Task: estimate the DFT (PBEsol) result for a substitutional Au impurity at the Ni site (site 3 of 3) in Co4PtNi3 (Pmma) (1 of 12 replaced).
Answer: density of states within about 0.4 eV of the Fermi energy 1.155 states/eV per atom, spin polarisation of the electronic states near the Fermi level -68.81 %, net magnetic moment of the simulation cell (spin only) 36.79 Bohr magnetons and largest local magnetic moment (spin contribution) 1.776 Bohr magnetons

Q: What does r2SCAN meta-GGA give for P substituting for Sb (next to 2 Y and 4 Zr) in Y2ZrSb3 (I4/mmm) (1 in 15)?
A: The density of states within about 0.4 eV of the Fermi energy is 0.249 states/eV per atom.